DFT results

V$_{9}$CON$_{7}$ (P$\bar{6}$m2) was studied in DFT-r2SCAN, where its theoretical density equals 6.29 g/cm3, its E$_{compound}$ − E$_{competing}$ phases equals 53 meV/atom, its cohesive energy per atom equals 6.11 eV per atom and its N(E$_{F}$) equals 0.10 per eV per atom. Ru$_{2}$TiGe (P6$_{3}$/mmc) was studied in DFT-r2SCAN, where its mean atomic volume equals 15.2 Å³ per atom. Within phonons at Γ and the response to a field (r²SCAN), Li$_{2}$SrZr$_{2}$N$_{4}$ (R$\bar{3}$m) (temperature: 300, bands: hse06, carriers: electrons, doping: 19) is found to have a static relative permittivity supplied to AMSET of 59.4 and an effective POP energy of 70 meV. Within DFT-r2SCAN, the (001) surface of Mn5Fe4Ge2Se5 (I4/mmm) is found to have a surface energy per unit area of 0.35 J m-2. Within r²SCAN+rVV10, ordered Hg$_{0.25}$Cd$_{0.75}$Se (I$\bar{4}$2m) is found to have a net spin moment of 0.00 μB per atom. ordered SnSb$_{0.5}$As$_{0.5}$ (R$\bar{3}$m) was studied in DFT-r2SCAN, where its ΔH$_{f}$ equals 0.01 eV per atom. Within r²SCAN+U, Hf3V4O16 (P-1) is found to have a ΔH$_{f}$ of -2.91 eV per atom. SnBi$_{8}$Se (I4) was studied in r²SCAN+rVV10, where its spectrally averaged (400–700 nm) volume-normalised absorption of a small nanosphere in water equals 7.2 μm² per μm³. Within HSE06+D3, Li$_{2}$Be$_{4}$CN$_{2}$ (P$\bar{3}$m1) is found to have a ΔH$_{f}$ of -0.80 eV per atom. Hg(IO$_{3}$)$_{2}$ (P2$_{1}$/c) was studied in an optimally tuned hybrid (PBE-based), where its tuned SR EXX fraction equals 24.0 % and its position variance ⟨r²⟩ − ⟨r⟩² of the tuning Wannier function equals 1.01 Å². Cu$_{2}$NiV$_{2}$O$_{8}$ (P2$_{1}$/c) was studied in DFT-r2SCAN, where its net spin moment equals 0.00 μB per atom. PtTe (R$\bar{3}$m) (spin-orbit: if heavy) was studied in the Boltzmann equation for a metal (on r²SCAN's electron-phonon coupling, with PBEsol's spin-orbit correction), where its ρ$_{ph}$(300 K) from r2SCAN with any SOC correction equals 15.64 μΩ cm, its intrinsic (phonon-limited) resistivity along the easy transport direction at room temperature equals 12.58 μΩ cm, its maximum-to-minimum directional resistivity ratio equals 2.42, its electronic mean free path ℓ at room temperature from r²SCAN, with any spin–orbit coupling correction included equals 8.7 nm, its τ$_{Drude}$ (300 K, r2SCAN, SOC-corrected where applicable) equals 10.6 fs and its 300 K resistivity of 8-nm-wide square nanowires from r2SCAN, corrected for spin-orbit interaction where applicable equals 25.0 μΩ cm.